At the TASK on r2SCAN geometries level, Zn2SnO4 (P4122) with 12.5% of the Sn sites occupied by W (1.5×10²¹ cm⁻³) (neutral dopants in a periodic supercell, undoped r2SCAN lattice parameters, without SOC) (remark: not checked against measurements) shows a magnetic moment per dopant atom of 2 μB, a local spin moment m_W of 1.66 μB and a magnetic moment on the nearest neighbors of W of -0.06 μB.
At the HSE06 on r2SCAN geometries level, GaN (P63mc) with Hg on 6.25% of the Ga sites (2.7×10²¹ cm⁻³) (periodic array of neutral dopants, at the undoped r2SCAN lattice, no spin-orbit coupling) (remark: not checked against measurements) shows a magnetic moment per dopant atom of 1 μB, a local spin moment m_Hg of 0.09 μB and a magnetic moment on the nearest neighbors of Hg of 0.70 μB.
At the LAK on r2SCAN geometries level, SiGe (F-43m) with Mn replacing 3.12% of the Si atoms (7.3×10²⁰ cm⁻³) (ordered alloy, neutral dopants in a periodic supercell, undoped r2SCAN lattice parameters, without SOC) (remark: not checked against measurements; its carriers are neither clearly free nor bound) shows a magnetic moment per dopant atom of 3 μB, a local spin moment m_Mn of 3.74 μB and a magnetic moment on the nearest neighbors of Mn of -0.50 μB.
According to LAK on r2SCAN geometries, germanium-doped c-BN (F-43m) (Ge on 3.12% of N sites, 2.7×10²¹ Ge atoms per cm³) (periodic dopant array, charge state q = 0, cell fixed to the undoped r2SCAN lattice, local symmetry 3m, no SOC) (remark: not checked against measurements; another form is close in energy, and other methods may prefer it) has a magnetic moment per dopant atom of 1 μB, a local spin moment m_Ge of 0.33 μB and a magnetic moment on the nearest neighbors of Ge of 0.27 μB.
According to TASK on r2SCAN geometries, CdTe (F-43m) with Cu replacing 6.25% of the Cd atoms (9.0×10²⁰ cm⁻³) (neutral dopants in a periodic supercell, lattice constants fixed at the undoped r2SCAN+rVV10 values, without SOC) (remark: not checked against measurements) has a magnetic moment per dopant atom of 0.35 μB, a local spin moment m_Cu of 0.07 μB and a magnetic moment on the nearest neighbors of Cu of 0.13 μB.
At the TASK on r2SCAN geometries level, ZnO (P63mc) with Tl on 1.39% of the Zn sites (5.9×10²⁰ cm⁻³) (periodic array of neutral dopants, at the undoped r2SCAN lattice, no spin-orbit coupling) (remark: not checked against measurements; its carriers are neither clearly free nor bound) shows a magnetic moment per dopant atom of 0.98 μB, a local spin moment m_Tl of 0.27 μB and a magnetic moment on the nearest neighbors of Tl of 0.46 μB.
According to LAK on r2SCAN geometries, cubic BN (F-43m) with Zn on 3.12% of the B sites (2.7×10²¹ cm⁻³) (periodic array of neutral dopants, at the undoped r2SCAN lattice, no spin-orbit coupling) (remark: not checked against measurements; its carriers are neither clearly free nor bound) has a magnetic moment per dopant atom of 0.96 μB, a local spin moment m_Zn of 0.13 μB and a magnetic moment on the nearest neighbors of Zn of 0.38 μB.
According to TASK on r2SCAN geometries, tetragonal SnO2 (P42/mnm) with 4.17% of the Sn atoms replaced by Mn (1.1×10²¹ cm⁻³) (neutral dopants in a periodic supercell, undoped r2SCAN lattice parameters, without SOC) (remark: not checked against measurements) has a magnetic moment per dopant atom of 3 μB, a local spin moment m_Mn of 3.20 μB and a magnetic moment on the nearest neighbors of Mn of -0.31 μB.
According to r2SCAN on r2SCAN+rVV10 geometries, 2H-MoTe2 (P63/mmc) substitutionally doped with vanadium to 4.1×10²⁰ cm⁻³ (3.12% of the molybdenum sites) (bulk layered host at its undoped r2SCAN+rVV10 lattice constants, regularly spaced neutral dopants, without spin-orbit effects) (remark: not checked against measurements; the moment in the relaxation may come from a coarse k-mesh) has a magnetic moment per dopant atom of 0.12 μB.
At the TASK on r2SCAN geometries level, β-Ga2O3 (C2/m) with 8.33% Re occupancy of the Ga sublattice (N_Re = 3.2×10²¹ cm⁻³) (neutral dopant in a periodic supercell, site coordinated by 6 O, undoped r2SCAN lattice parameters, without SOC) (remark: not checked against measurements) shows a magnetic moment per dopant atom of 2.02 μB, a local spin moment m_Re of 1.75 μB and a magnetic moment on the nearest neighbors of Re of 0.05 μB.
At the LAK on r2SCAN geometries level, rutile GeO2 (P42/mnm) with Mo on 4.17% of the Ge sites (1.5×10²¹ cm⁻³) (periodic array of neutral dopants, at the undoped r2SCAN lattice, no spin-orbit coupling) (remark: not checked against measurements) shows a magnetic moment per dopant atom of 2 μB, a local spin moment m_Mo of 1.69 μB and a magnetic moment on the nearest neighbors of Mo of 0.05 μB.
At the r²SCAN level, β-Ga2O3 (C2/m) with 8.33% Mn occupancy of the Ga sublattice (N_Mn = 3.2×10²¹ cm⁻³) (periodic supercell, dopant charge state q = 0, site next to 6 O, undoped r2SCAN cell parameters, site point group m, SOC not included) (remark: not checked against measurements; another form is close in energy, and other methods may prefer it) shows a magnetic moment per dopant atom of 4 μB, a local spin moment m_Mn of 3.70 μB and a magnetic moment on the nearest neighbors of Mn of 0.11 μB.
At the LAK on r2SCAN geometries level, GaP (F-43m) with a substitutional carbon concentration of 1.5×10²¹ cm⁻³ (6.25% of the gallium sublattice) (neutral dopants in a periodic supercell, undoped r2SCAN lattice parameters, without SOC) (remark: not checked against measurements) shows a magnetic moment per dopant atom of 0.66 μB, a local spin moment m_C of 0.09 μB and a magnetic moment on the nearest neighbors of C of 0.15 μB.
At the HSE06 on r2SCAN geometries level, R3m-phase InGaZnO4 doped on the In site at Ce/(Ce + In) = 11.1 at.% (1.4×10²¹ Ce atoms/cm³) (Ga and Zn ordered into separate layers, periodic impurities in the neutral charge state, lattice vectors from r2SCAN before doping, SOC off) (remark: not checked against measurements) shows a magnetic moment per dopant atom of 1 μB, a local spin moment m_Ce of 0.93 μB and a magnetic moment on the nearest neighbors of Ce of -0.02 μB.
At the TASK on r2SCAN geometries level, ZnTe (F-43m) with Ga replacing 1.56% of the Zn atoms (2.8×10²⁰ cm⁻³) (neutral dopants in a periodic supercell, lattice constants fixed at the undoped r2SCAN+rVV10 values, without SOC) (remark: not checked against measurements) shows a magnetic moment per dopant atom of 1 μB, a local spin moment m_Ga of 0.32 μB and a magnetic moment on the nearest neighbors of Ga of 0.38 μB.
According to HSE06 on r2SCAN geometries, 4H-SiC (P63mc) with Zn on 1.56% of the Si sites (7.6×10²⁰ cm⁻³) (periodic array of neutral dopants, site beside 4 C (hexagonal), at the undoped r2SCAN lattice, site symmetry 3m, no spin-orbit coupling) (remark: not checked against measurements; another form is close in energy, and other methods may prefer it) has a magnetic moment per dopant atom of 2 μB, a local spin moment m_Zn of 0.17 μB and a magnetic moment on the nearest neighbors of Zn of 0.68 μB.
At the TASK on r2SCAN geometries level, InAlP2 (P-4m2) with 1.56% Ge substitution for P (3.4×10²⁰ cm⁻³) (ordered alloy, neutral dopants in a periodic supercell, undoped r2SCAN lattice parameters, without SOC) (remark: not checked against measurements) shows a magnetic moment per dopant atom of 1 μB, a local spin moment m_Ge of 0.22 μB and a magnetic moment on the nearest neighbors of Ge of 0.10 μB.
According to r²SCAN, diamond (Fd-3m structure) in which thallium substitutes for 1.56% of the carbon atoms (2.8×10²¹ impurities per cubic centimeter) (neutral dopants in a periodic supercell, undoped r2SCAN lattice parameters, without SOC) (remark: not checked against measurements) has a magnetic moment per dopant atom of 0.99 μB, a local spin moment m_Tl of 0.17 μB and a magnetic moment on the nearest neighbors of Tl of 0.38 μB.
According to HSE06 on r2SCAN+rVV10 geometries, vanadium-doped 2H-MoTe2 (P63/mmc) at a doping concentration of 1.6×10²¹ cm⁻³ (12.5% of Mo sites) (bulk layered host at its undoped r2SCAN+rVV10 lattice constants, regularly spaced neutral dopants, without spin-orbit effects) (remark: not checked against measurements) has a magnetic moment per dopant atom of 1 μB, a local spin moment m_V of 1.42 μB and a magnetic moment on the nearest neighbors of V of -0.45 μB.
According to TASK on r2SCAN+rVV10 geometries, HfS2 (P-3m1) with 4.17% Nb substitution for Hf (6.2×10²⁰ cm⁻³) (bulk layered crystal, periodic array of neutral dopants, at the undoped r2SCAN+rVV10 lattice, site symmetry 2/m, no spin-orbit coupling) (remark: not checked against measurements; another form is close in energy, and other methods may prefer it) has a magnetic moment per dopant atom of 1 μB, a local spin moment m_Nb of 0.71 μB and a magnetic moment on the nearest neighbors of Nb of -0.04 μB.
According to TASK on r2SCAN geometries, MgZnO2 (Pmc21) with 6.25% of the Zn sites occupied by Mo (1.3×10²¹ cm⁻³) (ordered alloy, periodic array of neutral dopants, at the undoped r2SCAN lattice, site symmetry 1, no spin-orbit coupling) (remark: not checked against measurements; another form is close in energy, and other methods may prefer it) has a magnetic moment per dopant atom of 4 μB, a local spin moment m_Mo of 2.97 μB and a magnetic moment on the nearest neighbors of Mo of 0.16 μB.
At the HSE06 on r2SCAN geometries level, InGaZnO4 (R3m) with Mn on 11.1% of the In sites (1.4×10²¹ cm⁻³) (crystal with Ga and Zn in separate layers, periodic array of neutral dopants, at the undoped r2SCAN lattice, no spin-orbit coupling) (remark: not checked against measurements) shows a magnetic moment per dopant atom of 4 μB, a local spin moment m_Mn of 3.85 μB and a magnetic moment on the nearest neighbors of Mn of -0.02 μB.
At the LAK on r2SCAN geometries level, silicon-doped c-BN (F-43m) (Si on 6.25% of N sites, 5.3×10²¹ Si atoms per cm³) (periodic dopant array, charge state q = 0, cell fixed to the undoped r2SCAN lattice, local symmetry -43m, no SOC) (remark: not checked against measurements; another form is close in energy, and other methods may prefer it; its carriers are neither clearly free nor bound) shows a magnetic moment per dopant atom of 0.99 μB, a local spin moment m_Si of 0.22 μB and a magnetic moment on the nearest neighbors of Si of 0.27 μB.
At the LAK on r2SCAN geometries level, diamond-structure Si (Fd-3m) in which V replaces 1.56% of the atoms (N_V = 7.7×10²⁰ cm⁻³) (neutral dopants in a periodic supercell, undoped r2SCAN lattice parameters, without SOC) (remark: not checked against measurements) shows a magnetic moment per dopant atom of 1.03 μB, a local spin moment m_V of 1.27 μB and a magnetic moment on the nearest neighbors of V of -0.15 μB.
At the TASK on r2SCAN geometries level, MgZnO2 (Pmc21) with Nb on 6.25% of the Mg sites (1.3×10²¹ cm⁻³) (ordered alloy, periodic array of neutral dopants, at the undoped r2SCAN lattice, no spin-orbit coupling) (remark: not checked against measurements) shows a magnetic moment per dopant atom of 2.04 μB, a local spin moment m_Nb of 1.58 μB and a magnetic moment on the nearest neighbors of Nb of 0.01 μB.
According to TASK on r2SCAN geometries, 4H-SiC (P63mc) with V on 1.56% of the Si sites (7.6×10²⁰ cm⁻³) (periodic array of neutral dopants, site beside 4 C (quasi-cubic), at the undoped r2SCAN lattice, site symmetry m, no spin-orbit coupling) (remark: not checked against measurements; another form is close in energy, and other methods may prefer it) has a magnetic moment per dopant atom of 1 μB, a local spin moment m_V of 1.11 μB and a magnetic moment on the nearest neighbors of V of -0.16 μB.
At the r2SCAN on r2SCAN+rVV10 geometries level, 2H-phase MoSe2 (P63/mmc) with 4.17% Mn-for-Mo substitution (dopant concentration 6.7×10²⁰ cm⁻³) (layered bulk, q = 0 dopants in a periodic supercell, cell fixed at the host r2SCAN+rVV10 lattice, dopant site mm2, spin-orbit coupling not included) (remark: not checked against measurements; another form is close in energy, and other methods may prefer it) shows a magnetic moment per dopant atom of 1 μB, a local spin moment m_Mn of 2.52 μB and a magnetic moment on the nearest neighbors of Mn of -0.43 μB.